Calculated properties

crystal	space group	system	functional	work function φ [eV]
orthorhombic Pd4AlSi	Pnma	(001)-oriented surface	r²SCAN	4.6
triclinic LiSr3Pd	P-1	(1-10)-oriented surface	r²SCAN	2.7
orthorhombic rhodium germanide	Pnma	(010)-oriented surface	r²SCAN	4.6
orthorhombic V5Si4	Pnma	(111)-oriented surface	r²SCAN	4.3
Dy2SbSe	Pmmn	(010) surface	r²SCAN	3.2
hexagonal PrPt5	P6/mmm	(11-20)-oriented surface	r²SCAN	4.6
CsCl-type NiGa	-	(221)-oriented surface, nonmagnetic calculation	PBEsol	4.7
cubic TiTc2Sb	Fm-3m	(110)-oriented surface	r²SCAN	4.3
B20 manganese monosilicide	P213	(100)-oriented surface	r²SCAN	4.4
Y2Pt3Cu	R-3m	(11-23) surface	r²SCAN	3.6
TaGe	P213	(210) surface	PBEsol	4.6
hexagonal Pd2Au3In3	P-62m	(0001)-oriented surface	RPBE	4.1
YAgSnSb	P4/nmm	(102) surface	r²SCAN	4.1
orthorhombic Ni5Al3	Cmmm	(110)-oriented surface, nonmagnetic calculation	r²SCAN	4.7
tetragonal PdCu5Ga2	P-4m2	(113)-oriented surface	r²SCAN	4.7
L12 Ni3Sn	Pm-3m	(111) surface, no spin	r²SCAN	4.7